LAK on r2SCAN geometries predicts that an O atom (bonded to 1 In, 1 Ga and 1 Zn; to 1 In, 2 Ga and 1 Zn without the defect; 2.70 Å from the defect) at interstitial H (charge -1; as H on metal; nearest metals Ga at 1.6 Å, Zn at 1.7 Å, In at 2.9 Å, Zn at 3.0 Å and Zn at 3.5 Å) in amorphous InGaZnO4 (remark: such values missed their lab check; a learned potential made the glass; usually not the lowest form at this charge; includes a lasting rearrangement of the glass) has a quadrupole coupling C_Q of ¹⁷O of 3.78 MHz.